the gas-phase dissociative ionization e⁻ + IrCl4 → IrCl3 + Cl⁺ + 2 e⁻ by ωB97M-V//ωB97X-D3(BJ) (remark: not checked against measurements) -> thermochemical threshold energy at 0 K 15.07 eV
gas-phase dissociative electron attachment e⁻ + InBr3(OMe2) → InBr2(OMe2)⁻ + Br by ωB97M-V//ωB97X-D3(BJ) (remark: not checked against measurements) -> thermochemical threshold energy at 0 K 0.49 eV
gas-phase dissociative electron attachment e⁻ + SnCl2(NEt2) → SnCl2 + NEt2⁻ by PBE0-D3(BJ)//ωB97X-D3(BJ) (remark: not checked against measurements) -> thermochemical threshold energy at 0 K 0.48 eV
dissociative electron attachment to gas-phase CHF2CF2CH2F yielding F⁻ and CHF2CF2CH2, parent molecule: 1,1,2,2,3-pentafluoropropane by PBE0-D3(BJ)//ωB97X-D3(BJ) (remark: not checked against measurements) -> thermochemical threshold energy at 0 K 1.33 eV
gas-phase dissociative electron attachment e⁻ + CF3COF → CF3 + FCO⁻ (much stretched), parent molecule: trifluoroacetyl fluoride by r2SCAN-D4//ωB97X-D3(BJ) (remark: not checked against measurements) -> thermochemical threshold energy at 0 K 1.46 eV
gas-phase dissociative ionization e⁻ + SnMe3(dmae) → SnMe2(dmae) + CH3⁺ + 2 e⁻, dmae: 2-dimethylaminoethoxo by r2SCAN-D4//ωB97X-D3(BJ) (remark: not checked against measurements) -> thermochemical threshold energy at 0 K 12.60 eV
gas-phase dissociative ionization e⁻ + Mg(NMe2)(OH) → Mg(NMe2)⁺ + OH + 2 e⁻ by B2GP-PLYP-D3(BJ)//ωB97X-D3(BJ) (remark: not checked against measurements; a ground state's spin is unsure) -> thermochemical threshold energy at 0 K 11.49 eV
neutral Cl loss channel in DEA to gaseous SbCl3(OH2) leaving SbCl2(OH2)⁻ as a loosely bound complex by r2SCAN-D4//ωB97X-D3(BJ) (remark: not checked against measurements; a ground state's spin is unsure) -> thermochemical threshold energy at 0 K 1.54 eV